formula  space group  system  method  remark  defect formation energy [eV]
trigonal CaInVF₆  P312  neutral H interstitial, vs. pure elements, 27 atoms/cell  PBEsol  -  1.37
PtAu4Ag  Cmmm  neutral Au-on-Pt antisite, 36-atom cell, from the pure elements  SOGGA  doubtful: it includes the strain energy of another functional's geometry  -0.29
rhombohedral Cs₂K₂ZnSb₂  R3̄m  neutral Zn vacancy defect, vs. pure elements, 28 atoms/cell  r²SCAN  -  1.25
tetragonal SrPdGe₃  I4mm  neutral Sr vacancy defect, vs. pure elements, 25 atoms/cell  PBEsol  -  3.50
trigonal Y₃Zn₂Ga  P3̄m1  neutral Ga vacancy defect, vs. pure elements, 36 atoms/cell  BEEF-vdW  doubtful: it includes the strain energy of another functional's geometry  1.95
tetragonal YRhPtSi₂  I4̄m2  neutral Rh on the Pt site, vs. pure elements, 25 atoms/cell  r²SCAN+D3(BJ)  -  -0.23
orthorhombic Ti₅NbAl₆  Immm  neutral Al vacancy defect (next to 4 Al, 1 Nb and 7 Ti), vs. pure elements, 36 atoms/cell  r²SCAN  -  3.10
monoclinic Cs₂NaLi₃As₂  Pm  neutral Li vacancy defect (next to 3 As, 1 Li and 2 Na), vs. pure elements, 32 atoms/cell  HSE06  doubtful: it includes the strain energy of another functional's geometry  1.42
cubic HfRuRhIn  F4̄3m  neutral Rh on the Hf site, vs. pure elements, 32 atoms/cell  PBEsol  -  3.08
tetragonal Ca₂ZnNSb  P4/mmm  neutral N vacancy defect, vs. pure elements, 30 atoms/cell  PET-MAD-S 1.6 (machine-learned potential)  -  1.31
rhombohedral SnGeIn₄Se₈  R3m  neutral Se vacancy defect (next to 4 In), vs. pure elements, 28 atoms/cell  r²SCAN  -  1.64
tetragonal Fe₄AlSi₃  P4/mmm  neutral Fe vacancy defect, vs. pure elements, 32 atoms/cell  r²SCAN  -  1.41
tetragonal LaRuIrP₂  P4/nmm  neutral Ru vacancy defect, vs. pure elements, 30 atoms/cell  PET-OMAD-S (machine-learned potential)  -  1.67
TiSnPt2S8  P2/m  neutral S-on-Pt antisite (site 2 of 2), 24-atom cell, from the pure elements  PBEsol  doubtful: it includes the strain energy of another functional's geometry  2.27
tetragonal Ca₂Zn₃Ga₄Al  P4̄m2  neutral native Ca interstitial, vs. pure elements, 30 atoms/cell  r²SCAN  -  2.58
In4AlP2Sb3  P1  neutral Sb vacancy (site 3 of 3), 30-atom cell, from the pure elements  rev-vdW-DF2  doubtful: it includes the strain energy of another functional's geometry  1.49
monoclinic Sn₂BiSbSe₅  Cm  neutral Se vacancy defect (site 4 of 5), vs. pure elements, 36 atoms/cell  r²SCAN  -  1.65
hexagonal MnRh₆SiAs₃  P6̄m2  neutral As on the Rh site (4-fold site), vs. pure elements, 33 atoms/cell  HSE06  doubtful: it includes the strain energy of another functional's geometry  3.52
rhombohedral In₂Ga₅PAs₆  R3m  neutral native As interstitial, vs. pure elements, 42 atoms/cell  HSE06  doubtful: it includes the strain energy of another functional's geometry  3.07
monoclinic Hf₃ZrC₂N₂  C2/m  neutral C vacancy defect, vs. pure elements, 32 atoms/cell  PET-OMAD-S (machine-learned potential)  -  2.04
monoclinic MgZn₇S₅Se₃  Cm  neutral S vacancy defect (site 5 of 5), vs. pure elements, 32 atoms/cell  r²SCAN+D3(BJ)  -  4.32
tetragonal BeNi₂Si  P4/mmm  neutral Si vacancy defect, vs. pure elements, 32 atoms/cell  PBEsol  -  1.20
Si7C4Ge3  P1  neutral Si vacancy (site 6 of 7), 28-atom cell, from the pure elements  r²SCAN  doubtful: the cell, or its vacuum, may be too small for this result  4.43
tetragonal ZrTiNbN₃  I4mm  neutral Nb vacancy defect, vs. pure elements, 30 atoms/cell  r²SCAN+rVV10  doubtful: it includes the strain energy of another functional's geometry  0.81
NiSn2  Fm-3m  neutral Ni vacancy, 24-atom cell, Ni-rich  rev-vdW-DF2  doubtful: it includes the strain energy of another functional's geometry  0.84
tetragonal Ru₂CoAl₃  P4/mmm  neutral Al vacancy defect (8-fold site), vs. pure elements, 24 atoms/cell  LDA  -  4.63
monoclinic Ga₂NAs  Cm  neutral Ga vacancy defect (next to 2 N), vs. pure elements, 32 atoms/cell  PBEsol  -  1.26
monoclinic TiNbSi₄  C2/m  neutral Nb vacancy defect, vs. pure elements, 36 atoms/cell  PET-OMat-S (machine-learned potential)  -  2.39
Sr3SeF3  R-3  neutral Se interstitial, 28-atom cell, from the pure elements  SevenNet-0 (machine-learned potential)  -  -4.87
Hf4C3S  R-3m  neutral H interstitial, 32-atom cell, from the pure elements  HSE06  doubtful: it includes the strain energy of another functional's geometry  1.22
tetragonal MoFeRh₁₄  P4/mmm  neutral Fe on the Rh site (site 4 of 5), vs. pure elements, 32 atoms/cell  PET-OMat-S (machine-learned potential)  -  0.18
NbPt6Ga  P4/mmm  neutral Ga vacancy, 32-atom cell, from the pure elements  PBEsol  -  1.91